At the PBE+D3(BJ) level, Sb substituting for Mo in NbMoS2Se2 [P3m1] (1 in 4) (remark: doubtful: the cell isn't fully relaxed) shows a density of states within about 0.4 eV of the Fermi level of 0.523 states/eV per atom.